crystal; case; method; remark; result
Cl-terminated Ge(100)-(2×1) (one Cl per dimer atom); recoil ejection of GeCl from the surface, kick along the outward normal to the group GeCl as a whole, which has 3 Ge-Ge bonds to the surface and whose Ge lies 2.03 Å below the highest atom, 1.28 nm² cell at 0 K, one trajectory after a recoil of 6.496 eV; r2SCAN molecular dynamics; -; "potential energy change ΔV at 15.89 fs along the trajectory 0.78 eV; potential energy change ΔV at 32.88 fs along the trajectory 2.24 eV; potential energy change ΔV at 52.23 fs along the trajectory 3.22 eV; potential energy change ΔV at 79.9 fs along the trajectory 3.59 eV; potential energy change ΔV at 106.51 fs along the trajectory 3.82 eV; potential energy change ΔV at 133.06 fs along the trajectory 4.12 eV"
electron-attachment-induced fragmentation of vapor-phase RhCl2(NH2) into RhCl(NH2)⁻ and neutral Cl; -; B2GP-PLYP-D3(BJ)//ωB97X-D3(BJ); "not checked against measurements; a ground state's spin is unsure"; thermochemical reaction threshold ΔE(0 K) 0.60 eV
adsorbate-free β-Si3N4(0001); "Si atom (in ClH2Si; bonded to 2 H and Cl, and to N of the surface) of reacted SiH2Cl2 (split into ClH2Si (on N and Si) and Cl (on Si)), coverage 0.67 per nm²"; HSE06 ΔSCF on r2SCAN+rVV10 geometries; "its lab check passed, but had no case like this; the surface is metastable, as it has a lower form; other products may be lower"; "Si 2p3/2 binding energy (referenced to the vacuum level of the adsorbate-free surface, calibrated to one measured line) 107.84 eV; binding energy offset of the silicon 2p3/2 photoemission peak from the substrate's own peak 1.03 eV"
the aqueous cleavage of the Si-N bond of Si(NH2)2(OH)-NHSiH3 (a cluster model of silicon nitride) by H2PO4⁻; 3 further explicit waters, etchant at 1 mol/L, associative path; ωB97M-V/SMD//B3LYP-D4; "this method missed its lab check; ωB97M-V's Si-N barriers are far below those from measured etch rates"; "Gibbs free energy barrier at 25 °C (largest rise from the reactants or any preceding minimum) 40.2 kJ mol⁻¹; log10 of the reaction rate per bond in 1/s from the Eyring equation at 25 °C with 1 M etchant 5.8; log_10 of the per-bond second-order Eyring rate constant (M⁻¹ s⁻¹) at 25 °C in the dilute limit 5.8"
a 2-atom Co cluster on Ru(0001); lowest form found, unreacted with the surface; r2SCAN+rVV10; this method missed its lab check; "cluster binding energy per atom vs. separated adatoms on the surface (positive = bound) 0.10 eV; adatom detachment energy (one atom, final state an isolated adatom) 0.20 eV; binding energy per atom relative to free atoms (positive = bound) 4.13 eV"
a-InGaZnO (In:Ga:Zn = 1:2:1); O atom (bonded to 2 Ga and 2 Zn at 1.87 to 2.15 Å), defect-free, quenched sample 4; LAK on r2SCAN geometries; "such values missed their lab check; a learned potential made the glass"; NQCC C_Q for ¹⁷O -3.66 MHz
gas-phase dissociation nBuNH2⁺ → nBu⁺ (rearranged) + NH2; parent molecule: butylamine; ωB97M-V//ωB97X-D3(BJ); not checked against measurements; dissociation energy D_0 2.01 eV
a-SiO2 with an OH site density of 4.1 sites/nm²; "reaction [C2H3O2]* + Mo(CO)6 → [C2H3O2]Mo(CO)5* + CO at a full inhibitor layer of acetic acid (bound by AcOH + OH* → C2H3O2* + H2O; 3.4 per nm²), 1.45 nm² cell"; rev-vdW-DF2//r2SCAN+rVV10; "not checked against measurements; from a constrained structure, not a true saddle; one patch of a glass that a learned potential made; the slab has a lower form"; "TS energy relative to separated reactants 0.84 eV; activation energy from the adsorbed state 1.39 eV"